rev-vdW-DF2 gives the carbon-depositing step CNH$_{2}$* → NH$_{2}$* + C* on mixed aluminum/cobalt-terminated CoAl(110) (remark: not checked against measurements) a surface reaction energy ΔE, each adsorbate in its own cell of 0.24 eV.